When thermal ALD of CoSi2 on Co/Si-terminated CoSi2(110) from Co(EtCp)2, then SiHCl3, then H2 (doses: 10 Pa for 2 s then 100 Pa for 10 s then 100 Pa for 10 s, with 5 s purges) is calculated with a mean-field microkinetic model on optB88-vdW//rev-vdW-DF2 (worse than guessing on published processes) (remark: this model missed its lab check; growth from the precursor alone may be false; the model has no sink for the precursor's carbon, so any that stays limits growth; some by-products' volatility is assumed; etching, with solid C favoured; that may be false, as this functional puts deposition too far uphill; etching may be this functional's error), the net Co GPC at 400 °C is -0.34 atoms/nm² and the net Si GPC at 400 °C is -0.69 atoms/nm².